We ran r2SCAN on the (110) surface of SrPdPb (Pnma, #62) and found that its E_surf is 0.7 J/m².

When ZrNb2O6 (P42/mnm) is calculated with r2SCAN, the calculated energy band gap is 0.3 eV.

We ran r2SCAN on TlPb4Se5 (I4/mmm) and found that its crystal density is 8.14 g cm⁻³, its decomposition energy (negative if stable) is 15 meV per atom, its atomisation energy per atom is 3.20 eV per atom and its DOS at EF is 0.17 per eV per atom.

We ran r²SCAN+U on wilhelmkleinite (ZnFe2(AsO4)2(OH)2) and found that its bulk elastic modulus is 99 GPa.

When Hg2BeTe3 (Cmc21) is calculated with r²SCAN+rVV10, the atomic volume is 30 Å³/atom.

We ran PBEsol on Sc3RhSi3 (Pnma) and found that its calculated energy band gap is 0.0 eV.

When PdIr2F9 (P321) is calculated with r2SCAN, the shear modulus is 23 GPa and the modulus of elasticity is 58 GPa.

We ran r²SCAN with independent particles and G0W0's gap, at long wavelengths on Na5AsSe4Br2 (Amm2, #38) (gap: G0W0, wavelength: 589, thickness: 500) and found that its n(0) (IPA) is 1.89 and its static birefringence Δn (IPA) is 0.048.